Calculated properties

PBEsol on HSE06 geometries run on monoclinic hafnium dioxide in P2₁/c, no. 14, osmium-for-hafnium substitution (OsHf), charge -1, spin 1/2, about C1 symmetry, nucleus: Hf with 7 O at 2.03 to 2.26 Å, 3.33 Å from the atom with the most spin (remark: hardly checked against measurements for such a metal; the isotropic part lacks core polarization) finished: ¹⁷⁷Hf Fermi contact hyperfine interaction = 16.7 MHz, dipolar ¹⁷⁷Hf hyperfine coupling constant T (A∥ = a_iso + 2T) = 0.73 MHz